DFT results

At the HSE06 level, a Ga atom (bonded to 1 O at 1.93 Å and 3 N at 1.93 to 1.95 Å; bonded to the added O; 1.6 Å into the GaN from the interface at the N face (000-1) of GaN) at an N dangling bond (backed by three Ga) with O in place of the N (charge 0; 1.2 Å into the GaN from the interface at the N face (000-1) of GaN) in a stack of Al<sub>2</sub>O<sub>3</sub>-on-GaN heterostructure with (0001) substrate orientation (remark: one small model of the interface; the glass has partly ordered) shows a ground-state intrinsic atomic orbital charge q<sub>IAO</sub> of Ga of 0.92 e.